Simulation summary

Crystal; System; Method; Remark; Co-adsorption energy of both molecules before reaction (negative if bound) [eV]
(101)-oriented α-cristobalite SiO2 with 4.9 single surface silanol groups per square nanometer; etch step (*O)SiF3 + HF(g) + NH3(g) → *OH + NH3(g) + SiF4(g) (HF breaking the last Si-O back bond, with NH3 as the proton's relay), cell area 1.63 nm²; HSE06-D3(BJ)//r²SCAN+rVV10 with a CCSD(T) cluster correction; "not checked against measurements; a proton is already shared or passed in the adsorbed state"; -1.63